DFT results

| formula | symmetry | case | functional | result |
|---|---|---|---|---|
| Fe2NiTe2 | Ibam | sheet, 1 layer | HSE06+D3(BJ) | density of states within about 0.2 eV of the Fermi level 0.245 states/eV per atom; spin polarisation near the Fermi level 4.51 %; largest spin moment on one atom 3.370 μB |
| VAlF5 | Immm | (001) slab, 3.8 Å film | r²SCAN+D3(BJ)-ATM | net moment 0.43 μB per atom |
| gamma-VH2 | - | W_V, 1 in 16 | TM | density of states within about 0.4 eV of the Fermi level 0.536 states/eV per atom |
| GaAlBAs3 | Imm2 | (010) slab, 11.3 Å film | r2SCAN | computed smallest direct gap 0.884 eV |